Calculated properties

## BaCdOS, (11-20) film, about 8 Å thick (on the ordered crystal's own axes), with Sr for the outermost Ba
r2SCAN meta-GGA results
theoretical band gap E_g: 2.57 eV

## Co4Fe4Ni4PdPt3 (C2/m)
r2SCAN meta-GGA results
theoretical band gap E_g: 0.00 eV

## NiO3Sr(10-10) surface (P63mc), 18.5 Å thick
HSE06 hybrid DFT results
theoretical band gap E_g: 3.16 eV

## As5HfLa4(100) surface (I4), 4.7 Å thick
HSE06 hybrid DFT results
theoretical band gap E_g: 0.00 eV